Crystal & Symmetry & Case & Functional & Remark & Isotropic hyperfine coupling constant of ¹⁷⁷Hf [MHz] & ¹⁷⁷Hf anisotropic hyperfine parameter b (A∥ = a + 2b) [MHz] \\
\hline
HfO$_2$ & No. 29 & tantalum-lanthanum pair (TaHf–LaHf), charge -1, spin 1/2, about C1 symmetry, nucleus: Hf with 7 O at 2.04 to 2.23 Å, 3.5 Å from the atom with the most spin & r2SCAN on HSE06 geometries & hardly checked against measurements for such a metal; the electron may be partly the host's own; the isotropic part lacks core polarization & 14.8 & -0.43 \\
HfO$_4$Zr & No. 7 & sulfur atom occupying an oxygen lattice site (SO), polar orthorhombic phase, Hf and Zr in alternate (001) planes, charge -1, spin 1/2, on the O site with 1 Hf and 2 Zr at a mean 2.11 Å, about C1 symmetry, nucleus: Hf with 7 O at 2.06 to 2.24 Å, 3.29 Å from the atom with the most spin & PBEsol on HSE06 geometries & hardly checked against measurements for such a metal; the isotropic part lacks core polarization & 14.9 & -0.98 \\